Simulation summary

We ran r²SCAN+rVV10 on a dangling bond of N3≡Si• type near the Si$_3$N$_4$ interface with both polar faces of Al$_{0.25}$Ga$_{0.75}$N (1.0 Å into the amorphous Si3N4 from interface 2, the N face, (000-1), of Al0.25Ga0.75N against Si3N4, total charge 0, reaction: among the atoms of Si• + HCl, a step that breaks N-Si and Si-H and forms N-H and Si-Cl) (remark: one path at one site in one model; a more direct path may be much lower; not checked against measurements) and found that its saddle-point energy relative to the neutral dangling bond and HCl at infinite separation is 0.79 eV. We ran HISS on a Si dangling bond (backed by two Si and one Ge, a model of the Pb1 centre) near the interface of SiO$_2$ on Si$_{0.75}$Ge$_{0.25}$(001) pseudomorphic to Si (1.0 Å into the Si0.75Ge0.25 from interface 1, total charge 0, reaction: Si• + HCl → Si-Cl + H) (remark: one path at one site in one model; a route with other bond changes is lower; not checked against measurements) and found that its saddle-point energy relative to the neutral dangling bond and HCl at infinite separation is 1.91 eV.